Simulation summary

PbCd4Se5 (space group Imm2) was studied in PBEsol+D3(BJ), where its energy of formation equals -0.42 eV per atom. Within WC, Sr2CaSnTe4 (space group P2/m) is found to have an energy of formation of -1.33 eV per atom. Within r2SCAN, BaBi2S3O3 (space group Cm) is found to have an energy of formation of -0.98 eV per atom. La2CoSi (space group R3m) was studied in r²SCAN+rVV10, where its energy of formation equals -0.42 eV per atom. Within OFR2, Ta3W4Ru (space group Pmm2) is found to have an energy of formation of 0.08 eV per atom. FrCsAgInCl6 (space group F-43m) was studied in r²SCAN+rVV10+SOC, where its energy of formation equals -1.74 eV per atom. Within r2SCAN, LaCu4Ga (space group Cmmm) is found to have an energy of formation of -0.28 eV per atom. CsKMg2SbAs (space group Imm2) was studied in mBEEF, where its energy of formation equals -0.70 eV per atom. GdLuCo2Si2 (space group Imma) was studied in PBEsol, where its energy of formation equals -0.80 eV per atom. As3S3O2 (space group I4/mmm) was studied in rVV10, where its energy of formation equals -0.46 eV per atom. ordered KNa0.5Li0.5Te0.75Se0.25 (space group Fmm2) was studied in optB88-vdW, where its energy of formation equals -1.14 eV per atom. TaPt4 (space group I4/m) was studied in PBEsol, where its energy of formation equals -0.57 eV per atom. Within LDA, Mg2LaCu (space group F-43m) is found to have an energy of formation of -0.07 eV per atom. Within LDA, IrSi2 (space group Fm-3m) is found to have an energy of formation of -0.56 eV per atom. Within HSE06, SrAl2Ge2O8 (space group P-3) (remark: doubtful: it includes the strain energy of another functional's geometry) is found to have an energy of formation of -2.61 eV per atom. Within optB88-vdW, YTiIr2Al (space group I-4m2) is found to have an energy of formation of -0.94 eV per atom. AgAlSTe (space group Cc) was studied in PET-MAD-S 1.6 (machine-learned potential), where its energy of formation equals -0.66 eV per atom. Ba4PdPt3Te4 (space group C2) was studied in HSE06, where its energy of formation equals -1.37 eV per atom. NaGeH3 (space group R3m) was studied in r2SCAN, where its energy of formation equals -0.03 eV per atom. Tl2AgRhH6 (space group P-3m1) was studied in WC, where its energy of formation equals 0.01 eV per atom. Within r²SCAN+rVV10, GaSbS2 (space group P2/c) (remark: doubtful: it includes the strain energy of another functional's geometry) is found to have an energy of formation of -0.50 eV per atom. NaSnN (space group P63mc) was studied in r²SCAN+rVV10, where its energy of formation equals -0.26 eV per atom. Within HSE06, La6As2PSb3 (space group C2/m) is found to have an energy of formation of -1.65 eV per atom. Within MACE-MPA-0 (machine-learned potential), Hf3W3Ge2Si (space group P-62m) is found to have an energy of formation of -0.52 eV per atom.